the reaction CH3CH2OH* + N(CH3)2* → HN(CH3)2* + CH3CH2O* on Mo(110) by rev-vdW-DF2 → O-H separation at the saddle point for the dissociating bond 1.00 angstrom, H-N separation at the saddle point for the nascent bond 2.03 angstrom, imaginary frequency of the transition state (magnitude, rigid slab) 120 1/cm, Bader charge on the adsorbate in the transition state (net) -0.59 e, zero-point energy correction to the forward activation energy 0.00 eV